Computed values

Formula & Symmetry & System & Method & Remark & Result \\
\hline
zinc-blende InP & F-43m & P on In's site next to P on In's site, charge 0, C1 symmetry, local vibrational mode: the 13th highest of 15 found about its light atoms, in a phonon gap & r2SCAN & further local modes may be missing & fraction of the mode's kinetic energy on a nearby In atom 0.03; angle of the motion from a ⟨110⟩ direction for the defect's P with the longer distance to its nearest P 20 ° \\
wurtzite GaN & P63mc & Ge on Ga's site next to interstitial F, charge 0, Cs symmetry, local vibrational mode: the 2nd highest of 8 found about its light atoms & r2SCAN & further local modes may be missing & squared amplitude of the normalised mass-weighted eigenvector on one N atom at a distance of 2.28 Å from the defect F 0.38; squared amplitude of the normalised mass-weighted eigenvector on one N atom at a distance of 2.30 Å from the defect F 0.26; squared amplitude of the normalised mass-weighted eigenvector on one N atom at a distance of 2.31 Å from the defect F 0.14; fraction of the mode's kinetic energy localized on the defect's F atom 0.12; squared amplitude of the normalised mass-weighted eigenvector on one N atom at a distance of 2.43 Å from the defect F 0.02 \\
diamond-cubic Ge & - & substitutional Ga adjacent to substitutional N, at the measured lattice, charge 0, C3v symmetry, local vibrational mode: the highest of 2, 2-fold degenerate & r2SCAN & - & fraction of the mode's kinetic energy localized on the defect's N atom 0.92; kinetic energy fraction of the mode localized on the larger contributor of the 2 Ge neighbors at 2.10 Å from the defect N 0.02; kinetic energy fraction of the mode localized on the smaller contributor of the 2 Ge neighbors at 2.10 Å from the defect N 0.02 \\
3C-SiC & - & P dopant on a Si site adjacent to a H interstitial defect, 3C polytype, charge 0, C3v symmetry, local vibrational mode: the 3rd highest of 4 found about its light atoms, mostly of atoms other than the defect's H and P, 2-fold degenerate, in a phonon gap & r2SCAN & the defect has a further local mode, which wasn't calculated & mode kinetic energy fraction on the 3rd-largest contributor of 3 nearby C atoms 0.05 \\
cubic GaAs & - & C dopant on an As site adjacent to Ga on the As site, charge -1, Cs symmetry, local vibrational mode: the 3rd highest of 3 & r2SCAN & the structure may be metastable in r2SCAN; may depend on the cell's size and k-points & fraction of the mode's kinetic energy localized on the defect's C atom 0.94; kinetic energy fraction of the mode localized on the larger contributor of the 2 Ga neighbors at 2.06 Å from the defect C 0.03; kinetic energy fraction of the mode localized on the smaller contributor of the 2 Ga neighbors at 2.06 Å from the defect C 0.03; angle between ⟨110⟩ and the displacement of the defect C atom 0 ° \\
cubic Y$_{2}$O$_{3}$ & Ia$\bar{3}$, #206 & N dopant on an O site adjacent to a missing Y atom, charge +4, C1 symmetry, local vibrational mode: the 3rd highest of 6, mostly of atoms other than the defect's N & r2SCAN & - & squared amplitude of the normalised mass-weighted eigenvector on one O atom at a distance of 1.27 Å from the defect N 0.36; squared amplitude of the normalised mass-weighted eigenvector on one O atom at a distance of 1.26 Å from the defect N 0.34; squared amplitude of the normalised mass-weighted eigenvector on one O atom at a distance of 1.24 Å from the defect N 0.29 \\